First-principles data

Formula & Space group & System & Method & Remark & Result & experimental value \\
\hline
Ta2W3Nb2 & R-3m, No. 166 & - & PET-OMat-S (machine-learned potential) & - & GH 56.31 GPa; VRH Young's modulus 155.8 GPa; C11 298.9 GPa; C12 186.5 GPa; C13 188.3 GPa; C33 286.1 GPa & - \\
Li3CuI4 & Amm2, No. 38 & - & PET-OMat-S (machine-learned potential) & - & GH 6.23 GPa; VRH Young's modulus 16.82 GPa; Poisson's ratio (Voigt–Reuss–Hill average) 0.351; longitudinal sound speed in the polycrystalline material 2.637 km s⁻¹; speed of sound (shear waves, polycrystal) 1.265 km s⁻¹; elastic Debye temperature θD 134.0 K & - \\
Bi2AlS4Cl & C2/m, No. 12 & - & PET-OMAD-S (machine-learned potential) & - & GH 21.81 GPa; VRH Young's modulus 53.32 GPa; Poisson's ratio (Voigt–Reuss–Hill average) 0.222; longitudinal sound speed in the polycrystalline material 3.272 km s⁻¹; speed of sound (shear waves, polycrystal) 1.955 km s⁻¹; elastic Debye temperature θD 229.4 K & - \\
RhPt5Cu4 & P4/mmm & - & PET-OMat-S (machine-learned potential) & - & GH 68.71 GPa; VRH Young's modulus 184.3 GPa; C11 319.9 GPa; C12 123.4 GPa; C13 160.3 GPa; C33 227.4 GPa & - \\
CaRh2O6 & P-31m & - & SevenNet-0 (machine-learned potential) & - & GH 26.07 GPa; VRH Young's modulus 70.89 GPa; C11 150.4 GPa; C12 102.2 GPa; C13 62.28 GPa; C33 79.04 GPa & - \\
CaSnCl4 & C2/m, No. 12 & - & rev-vdW-DF2 & - & GH 9.05 GPa; VRH Young's modulus 23.23 GPa; Poisson's ratio (Voigt–Reuss–Hill average) 0.283 & - \\
Ag2SiSSe2 & Cmc21 & - & PET-OMAD-S (machine-learned potential) & - & GH 15.84 GPa; VRH Young's modulus 43.26 GPa; Poisson's ratio (Voigt–Reuss–Hill average) 0.365; longitudinal sound speed in the polycrystalline material 3.739 km s⁻¹; speed of sound (shear waves, polycrystal) 1.722 km s⁻¹; elastic Debye temperature θD 204.7 K & - \\
AmCl2 & P21/c, No. 14 & - & r²SCAN & - & GH 11.64 GPa; VRH Young's modulus 29.81 GPa; maximum atom-resolved spin moment 6.558 Bohr magnetons; Poisson's ratio (Voigt–Reuss–Hill average) 0.281; longitudinal sound speed in the polycrystalline material 2.496 km s⁻¹; speed of sound (shear waves, polycrystal) 1.378 km s⁻¹ & - \\
CrPt6Sn & P4/mmm, No. 123 & - & PET-OMat-S (machine-learned potential) & - & GH 58.07 GPa; VRH Young's modulus 157.4 GPa; C11 242.8 GPa; C12 150.0 GPa; C13 154.0 GPa; C33 235.2 GPa & - \\
Zn2HfPbO6 & R3, No. 146 & - & SevenNet-0 (machine-learned potential) & - & GH 52.03 GPa; VRH Young's modulus 139.0 GPa; C11 235.8 GPa; C12 122.8 GPa; C13 94.25 GPa; C33 188.9 GPa & - \\
SrCaAuN & Cmcm, No. 63 & - & SevenNet-l3i5 (machine-learned potential) & - & GH 25.00 GPa; VRH Young's modulus 63.47 GPa; Poisson's ratio (Voigt–Reuss–Hill average) 0.270; longitudinal sound speed in the polycrystalline material 3.540 km s⁻¹; speed of sound (shear waves, polycrystal) 1.988 km s⁻¹; elastic Debye temperature θD 234.3 K & - \\
CrTa4NbB6 & P2/m, No. 10 & - & PET-OMat-S (machine-learned potential) & - & GH 151.3 GPa; VRH Young's modulus 376.7 GPa; Poisson's ratio (Voigt–Reuss–Hill average) 0.245; longitudinal sound speed in the polycrystalline material 6.362 km s⁻¹; speed of sound (shear waves, polycrystal) 3.697 km s⁻¹; elastic Debye temperature θD 538.4 K & - \\
TiZnAl & P63/mmc, No. 194 & - & r²SCAN & - & GH 90.04 GPa; VRH Young's modulus 215.8 GPa; C11 242.5 GPa; C12 69.01 GPa; C13 62.36 GPa; C33 205.7 GPa & - \\
Cd3Hg2S3Te2 & I-4m2 & - & r²SCAN & - & GH 12.68 GPa; VRH Young's modulus 35.11 GPa; C11 78.39 GPa; C12 31.53 GPa; C13 44.68 GPa & - \\
CdHg4S2Se3 & Imm2, No. 44 & - & PET-MAD-S 1.6 (machine-learned potential) & - & GH 13.09 GPa; VRH Young's modulus 36.08 GPa; Poisson's ratio (Voigt–Reuss–Hill average) 0.378; longitudinal sound speed in the polycrystalline material 3.048 km s⁻¹; speed of sound (shear waves, polycrystal) 1.350 km s⁻¹; elastic Debye temperature θD 149.2 K & - \\
NbRu2Mg & Fm-3m, No. 225 & - & PET-OMat-S (machine-learned potential) & - & GH 68.35 GPa; VRH Young's modulus 182.5 GPa; C11 267.2 GPa; C12 142.8 GPa; C44 72.78 GPa; Poisson's ratio (Voigt–Reuss–Hill average) 0.335 & - \\
TlNa2Bi & Pmmn & - & SG4 & - & GH 17.16 GPa; VRH Young's modulus 41.65 GPa; Poisson's ratio (Voigt–Reuss–Hill average) 0.214; longitudinal sound speed in the polycrystalline material 2.610 km s⁻¹; speed of sound (shear waves, polycrystal) 1.574 km s⁻¹ & - \\
TiTa & Pmmn, No. 59 & - & EAM (force field) & - & GH 48.25 GPa; VRH Young's modulus 130.0 GPa; Poisson's ratio (Voigt–Reuss–Hill average) 0.347; longitudinal sound speed in the polycrystalline material 4.410 km s⁻¹; speed of sound (shear waves, polycrystal) 2.133 km s⁻¹; elastic Debye temperature θD 272.8 K & - \\
SrZrP2O8 & P-3m1, No. 164 & - & MACE-MPA-0+D3(BJ) (machine-learned potential) & - & GH 34.69 GPa; VRH Young's modulus 89.07 GPa; C11 152.4 GPa; C12 87.92 GPa; C13 29.93 GPa; C33 79.43 GPa & - \\
ordered Ti1.5Hf1.5V & Immm, No. 71 & - & MACE-MPA-0 (machine-learned potential) & - & GH 20.18 GPa; VRH Young's modulus 56.55 GPa; Poisson's ratio (Voigt–Reuss–Hill average) 0.401; longitudinal sound speed in the polycrystalline material 3.692 km s⁻¹; speed of sound (shear waves, polycrystal) 1.502 km s⁻¹; elastic Debye temperature θD 192.8 K & - \\
InGa4Sb2As3 & Imm2, No. 44 & - & PET-OMat-S (machine-learned potential) & - & GH 29.05 GPa; VRH Young's modulus 72.93 GPa; Poisson's ratio (Voigt–Reuss–Hill average) 0.255; Vickers hardness (empirical model) 4.386 GPa; longitudinal sound speed in the polycrystalline material 4.113 km s⁻¹; speed of sound (shear waves, polycrystal) 2.358 km s⁻¹ & - \\
CoAgCu3 & R3m, No. 160 & - & EAM (force field) & - & GH 30.62 GPa; VRH Young's modulus 84.73 GPa; C11 170.3 GPa; C12 96.27 GPa; C13 85.34 GPa; C33 224.5 GPa & - \\
alpha-molybdenum diboride & P6/mmm, No. 191 & - & SevenNet-0 (machine-learned potential) & - & GH 41.75 GPa; VRH Young's modulus 119.9 GPa; C11 458.5 GPa; C12 285.9 GPa; C13 230.4 GPa; C33 421.9 GPa & MoB2 (phase not stated): Young's modulus 569 GPa \\
ZnHfN2 & P3m1 & - & LDA & - & GH 94.97 GPa; VRH Young's modulus 248.2 GPa; C11 400.1 GPa; C12 141.8 GPa; C13 111.6 GPa & - \\
Sr2PtAuGa12 & I4/mmm, No. 139 & - & PET-OMAD-S (machine-learned potential) & - & GH 22.44 GPa; VRH Young's modulus 60.53 GPa; C11 91.17 GPa; C12 51.31 GPa; C13 56.19 GPa; C33 90.30 GPa & - \\
MnRuFeAl & F-43m, No. 216 & - & MACE-MPA-0 (machine-learned potential) & not the ground state & GH 85.04 GPa; VRH Young's modulus 220.7 GPa; C11 242.7 GPa; C12 150.8 GPa; C44 128.3 GPa; Poisson's ratio (Voigt–Reuss–Hill average) 0.297 & - \\
YAu4Ga & Cmmm, No. 65 & cell parameters taken from YCu4Ga & PET-OMat-S (machine-learned potential) & - & GH 93.07 GPa; VRH Young's modulus 258.1 GPa; Poisson's ratio (Voigt–Reuss–Hill average) 0.387; longitudinal sound speed in the polycrystalline material 5.433 km s⁻¹; speed of sound (shear waves, polycrystal) 2.337 km s⁻¹; elastic Debye temperature θD 316.2 K & - \\
Li2Ga2SiS6 & Cc, No. 9 & - & MACE-MPA-0+D3(BJ) (machine-learned potential) & - & GH 20.73 GPa; VRH Young's modulus 52.76 GPa; Poisson's ratio (Voigt–Reuss–Hill average) 0.272; longitudinal sound speed in the polycrystalline material 4.846 km s⁻¹; speed of sound (shear waves, polycrystal) 2.711 km s⁻¹; elastic Debye temperature θD 331.0 K & - \\
scandium oxide bromide (ScOBr) & Pmmn, No. 59 & - & r2SCAN+D3(BJ) & - & GH 25.24 GPa; VRH Young's modulus 62.09 GPa; Poisson's ratio (Voigt–Reuss–Hill average) 0.230 & - \\
HgZn5Te6 & P3m1, No. 156 & - & SevenNet-l3i5 (machine-learned potential) & - & GH 17.50 GPa; VRH Young's modulus 46.14 GPa; C11 70.36 GPa; C12 29.84 GPa; C13 25.22 GPa; C33 79.62 GPa & - \\
MnFe2Cd & P4/mmm & - & LDA & doubtful & GH 70.21 GPa; VRH Young's modulus 183.6 GPa; C11 217.4 GPa; C12 170.5 GPa; C13 129.4 GPa; C33 171.2 GPa & - \\
Cu3Fe7Ni2Pd2 & P4mm, No. 99 & - & SevenNet-0 (machine-learned potential) & - & GH 50.58 GPa; VRH Young's modulus 138.1 GPa; C11 318.9 GPa; C12 76.57 GPa; C13 119.8 GPa; C33 263.9 GPa & - \\